Formula; Symmetry; Case; Method; Remark; Largest spin moment on one atom [μB]
GdIr4Cu2Zn6; Immm; -; PBE+U; -; 6.910
FeNbS4; P-6m2; -; HSE; -; 2.700
CrAsS4; -; sheet, +1.5% biaxial strain in its plane; SCAN; not the ground state; 2.925
AgNiW2O8; C2/c; -; PBE+U; -; 1.810